Calculated properties

[r2SCAN meta-GGA] Ca2ZnGe (P21/m, #11): elastic constant (C44) = 44.7 GPa, elastic constant (C55) = 28.2 GPa, elastic constant (C66) = 43.5 GPa, elastic constant (C15) = 1.5 GPa, elastic constant (C25) = -1.7 GPa, elastic constant (C35) = 6.4 GPa
[r2SCAN meta-GGA] Dy2CuGe4O12 (P-1, #2): elastic constant (C24) = -19.6 GPa, elastic constant (C25) = -9.5 GPa, elastic constant (C26) = -2.5 GPa, elastic constant (C34) = -25.2 GPa, elastic constant (C35) = -9.9 GPa, elastic constant (C36) = -38.7 GPa
[r²SCAN+rVV10] Ca4YTe5 (I4/mmm): elastic constant (C11) = 84.4 GPa, elastic constant (C12) = 43.9 GPa, elastic constant (C13) = 13.5 GPa, elastic constant (C33) = 108 GPa, elastic constant (C44) = 20.7 GPa, elastic constant (C66) = 50.1 GPa
[r2SCAN meta-GGA] Ta8Al (I4/mmm, #139): elastic constant (C11) = 204 GPa, elastic constant (C12) = 205 GPa, elastic constant (C13) = 165 GPa, elastic constant (C33) = 239 GPa, elastic constant (C44) = 83.2 GPa, elastic constant (C66) = 54.1 GPa
[r2SCAN meta-GGA] Pd6PtGa (P4/mmm, #123): elastic constant (C11) = 219 GPa, elastic constant (C12) = 177 GPa, elastic constant (C13) = 177 GPa, elastic constant (C33) = 226 GPa, elastic constant (C44) = 77.0 GPa, elastic constant (C66) = 78.8 GPa
[r2SCAN meta-GGA] CrMnRu4Ga2 (P4/mmm, #123): elastic constant (C11) = 393 GPa, elastic constant (C12) = 99.7 GPa, elastic constant (C13) = 168 GPa, elastic constant (C33) = 342 GPa, elastic constant (C44) = 154 GPa, elastic constant (C66) = 80.0 GPa
[r2SCAN meta-GGA] LaMg5Ge2 (Immm): elastic constant (C11) = 111 GPa, elastic constant (C12) = 20.3 GPa, elastic constant (C13) = 32.3 GPa, elastic constant (C22) = 98.6 GPa, elastic constant (C23) = 30.1 GPa, elastic constant (C33) = 113 GPa
[r2SCAN meta-GGA] BaC2O4 (P-1, #2): elastic constant (C44) = 25.6 GPa, elastic constant (C55) = 23.2 GPa, elastic constant (C66) = 19.0 GPa, elastic constant (C14) = 5.1 GPa, elastic constant (C15) = -12.4 GPa, elastic constant (C16) = -1.8 GPa
[r²SCAN+rVV10] AgAlTeSe (I212121, #24): elastic constant (C11) = 67.7 GPa, elastic constant (C12) = 44.9 GPa, elastic constant (C13) = 45.9 GPa, elastic constant (C22) = 72.4 GPa, elastic constant (C23) = 47.8 GPa, elastic constant (C33) = 62.9 GPa
[r2SCAN meta-GGA] TiPd3Zn (C2/c): elastic constant (C46) = -21.2 GPa
[r2SCAN meta-GGA] KB21H18 (C2, #5): elastic constant (C46) = 1.5 GPa
[r2SCAN meta-GGA] ordered Sr0.75Ca0.25Pd2 (R3m, #160): elastic constant (C11) = 146 GPa, elastic constant (C12) = 70.7 GPa, elastic constant (C13) = 64.6 GPa, elastic constant (C33) = 153 GPa, elastic constant (C44) = 31.9 GPa, elastic constant (C14) = -8.1 GPa
[r2SCAN meta-GGA] MnPdAs (P-62m): elastic constant (C11) = 153 GPa, elastic constant (C12) = 113 GPa, elastic constant (C13) = 96.2 GPa, elastic constant (C33) = 153 GPa, elastic constant (C44) = 12.1 GPa
[r2SCAN meta-GGA] BaTiO3 (P21/m, #11): elastic constant (C44) = 21.1 GPa, elastic constant (C55) = 11.7 GPa, elastic constant (C66) = 19.7 GPa, elastic constant (C15) = -1.3 GPa, elastic constant (C25) = 2.5 GPa, elastic constant (C35) = -3.5 GPa
[r2SCAN meta-GGA] BaPd2F11 (I4/mcm, #140): elastic constant (C11) = 63.1 GPa, elastic constant (C12) = 41.9 GPa, elastic constant (C13) = 31.0 GPa, elastic constant (C33) = 43.5 GPa, elastic constant (C44) = 18.2 GPa, elastic constant (C66) = 16.2 GPa
[r2SCAN meta-GGA] Pt7GaGe2 (I4/mmm): elastic constant (C11) = 274 GPa, elastic constant (C12) = 194 GPa, elastic constant (C13) = 186 GPa, elastic constant (C33) = 244 GPa, elastic constant (C44) = 57.9 GPa, elastic constant (C66) = 103 GPa
[r2SCAN meta-GGA] La2ZnSi3 (P-6m2): elastic constant (C11) = 160 GPa, elastic constant (C12) = 54.8 GPa, elastic constant (C13) = 45.3 GPa, elastic constant (C33) = 134 GPa, elastic constant (C44) = 65.8 GPa
[r2SCAN meta-GGA] BaIn2O4 (P21/c, #14): elastic constant (C44) = 54.1 GPa, elastic constant (C55) = 30.3 GPa, elastic constant (C66) = 35.0 GPa, elastic constant (C15) = -0.1 GPa, elastic constant (C25) = 9.8 GPa, elastic constant (C35) = 8.9 GPa
[r2SCAN meta-GGA] Ni2Pt3Cu (P4/mmm): elastic constant (C11) = 365 GPa, elastic constant (C12) = 140 GPa, elastic constant (C13) = 187 GPa, elastic constant (C33) = 271 GPa, elastic constant (C44) = 118 GPa, elastic constant (C66) = 72.6 GPa
[r2SCAN meta-GGA] Ti4C2S (Cmcm, #63): elastic constant (C44) = 72.6 GPa, elastic constant (C55) = 121 GPa, elastic constant (C66) = 151 GPa
[r2SCAN meta-GGA] Sc2Rh4GaAl (P4/mmm): elastic constant (C11) = 302 GPa, elastic constant (C12) = 122 GPa, elastic constant (C13) = 116 GPa, elastic constant (C33) = 309 GPa, elastic constant (C44) = 90.2 GPa, elastic constant (C66) = 97.1 GPa
[r²SCAN+rVV10] Ba3ZnGa (Cmcm, #63): elastic constant (C11) = 43.9 GPa, elastic constant (C12) = 9.1 GPa, elastic constant (C13) = 6.0 GPa, elastic constant (C22) = 24.5 GPa, elastic constant (C23) = 9.1 GPa, elastic constant (C33) = 44.0 GPa
[r²SCAN+rVV10] BiSbAs2 (Pm, #6): elastic constant (C46) = 11.7 GPa
[r2SCAN meta-GGA] Ag3Zr2F14 (P-1, #2): elastic constant (C45) = 7.6 GPa, elastic constant (C46) = 15.4 GPa, elastic constant (C56) = 23.0 GPa
[r²SCAN+rVV10] BaSbF (P21/m): elastic constant (C11) = 58.3 GPa, elastic constant (C12) = 34.2 GPa, elastic constant (C13) = 27.5 GPa, elastic constant (C22) = 68.7 GPa, elastic constant (C23) = 33.5 GPa, elastic constant (C33) = 82.1 GPa
[r2SCAN meta-GGA] Eu3AuO6 (P-1, #2): elastic constant (C24) = -7.8 GPa, elastic constant (C25) = -9.2 GPa, elastic constant (C26) = 13.7 GPa, elastic constant (C34) = -3.4 GPa, elastic constant (C35) = -25.3 GPa, elastic constant (C36) = 3.0 GPa
[r²SCAN+rVV10] AlCrTe4 (P2/m): elastic constant (C46) = -6.9 GPa
[r2SCAN meta-GGA] Mn3Ga2Al2 (C2/m): elastic constant (C44) = 84.3 GPa, elastic constant (C55) = 63.4 GPa, elastic constant (C66) = 100 GPa, elastic constant (C15) = -17.7 GPa, elastic constant (C25) = 11.0 GPa, elastic constant (C35) = 3.4 GPa
[r²SCAN+U] NiPtTaO6 (P42nm, #102): elastic constant (C11) = 246 GPa, elastic constant (C12) = 187 GPa, elastic constant (C13) = 152 GPa, elastic constant (C33) = 394 GPa, elastic constant (C44) = 75.3 GPa, elastic constant (C66) = 179 GPa
[r2SCAN meta-GGA] RbGaCr2O8 (C2/m): elastic constant (C46) = 2.4 GPa
[r2SCAN meta-GGA] Sr2Ir2Sn (C2/c): elastic constant (C46) = 1.4 GPa
[r²SCAN+rVV10] CsPt2Te3 (R-3m, #166): elastic constant (C11) = 75.5 GPa, elastic constant (C12) = 26.2 GPa, elastic constant (C13) = 15.0 GPa, elastic constant (C33) = 24.4 GPa, elastic constant (C44) = 10.1 GPa, elastic constant (C14) = -2.1 GPa